Computed values

Calculations on LiLuSeS (space group P1) with r2SCAN+rVV10 yield a mean atomic volume of 20.4 Å³ per atom.
Calculations on CsSr2BiO5 (space group Immm) with DFT-PBEsol yield a mean atomic volume of 17.5 Å³ per atom.